{"compound": "BaYCu2O5", "space_group": "No. 123", "system": "neutral Cu vacancy, vs. pure elements, 36 atoms/cell", "method": "PBE", "remark": "doubtful", "formation energy E_f [eV]": 2.18}
{"compound": "In2Al3As5", "space_group": "Imm2", "system": "(100) surface, 8.3 Å film", "method": "MS2", "electron affinity (EA) [eV]": 4.09}
{"compound": "Hf4C3N", "space_group": "No. 166", "method": "rSCAN", "D(E) averaged from about 0.4 eV below to about 0.4 eV above EF [states/eV per atom]": 0.129}
{"compound": "LiMgAs (100)", "space_group": "No. 129", "system": "11.8 Å slab", "method": "r²SCAN", "remark": "doubtful: it includes the strain energy of another functional's geometry", "surface formation energy [J m⁻²]": 0.85}
{"compound": "MnS2 (001)", "space_group": "No. 205", "system": "10.9 Å slab", "method": "PBEsol", "average distance from each atom to its closest neighbor [Å]": 2.224, "film thickness (nucleus to nucleus) [Å]": 9.713, "smallest interatomic separation [Å]": 2.212}
{"compound": "YNbO4", "space_group": "P21", "system": "neutral Nb-on-Y antisite, 24-atom cell, from the pure elements", "method": "SevenNet-0+D3(BJ) (machine-learned potential)", "formation energy E_f [eV]": 3.59}
{"compound": "PbZnTe2", "space_group": "No. 186", "system": "sheet, 3 ML", "method": "PBE+D3(BJ)", "computed band gap [eV]": 0.65}
{"compound": "Ge3STe2", "space_group": "Cm", "system": "(010) surface, 8.1 Å film", "method": "PBEsol", "computed band gap [eV]": 0.71}
{"compound": "Cs2HfF6", "space_group": "No. 147", "system": "neutral Cs vacancy, 27-atom supercell", "method": "PBEsol", "mean outward relaxation of the nearest neighbours around the defect [Å]": 0.075, "maximum host-atom displacement Δr_max [Å]": 0.179}
{"compound": "Ni3Fe", "system": "(111) film, ~8 Å thick, outermost Ni replaced by Co", "method": "PBEsol", "average distance from each atom to its closest neighbor [Å]": 2.419, "vertical height h between the lowest and highest atoms [Å]": 5.976, "nearest-neighbour distance from a substitution site to the rest of the slab [Å]": 2.403}
{"compound": "Li2BiSbO6", "space_group": "No. 38", "method": "MACE-MPA-0+D3(BJ) (machine-learned potential)", "cell volume per atom [A^3/atom]": 14.9}
{"compound": "VSeS", "space_group": "P-6m2", "method": "r2SCAN+rVV10", "D(E) averaged from about 0.4 eV below to about 0.4 eV above EF [states/eV per atom]": 0.220, "spin polarisation near the Fermi level [%]": -21.16, "largest single-site spin moment (m_max) [Bohr magnetons]": 0.959}